Simulation summary

NH2-terminated α-cristobalite SiO2(101) (4.9 NH2/nm²), reacted CO (turned into CH2NO (with NH2 from the slab, on Si)), 0.61 nm⁻² coverage
functional: r2SCAN on r2SCAN+rVV10 geometries
remark: one of several forms of this termination; the surface is metastable, as it has a lower form; other products may be lower
ΔE_vac relative to the adsorbate-free surface: 0.38 eV

amorphous HfO2 with 6.7 OH per nm², adsorbed product of the step O-H* + Zr(NMe2)4 → O-Zr(NMe2)3* + HNMe2, coverage 0.84 per nm²
functional: r2SCAN on r2SCAN+rVV10 geometries
remark: one small patch, and a learned potential made the glass; the product may have lower forms
ΔE_vac relative to the adsorbate-free surface: 0.08 eV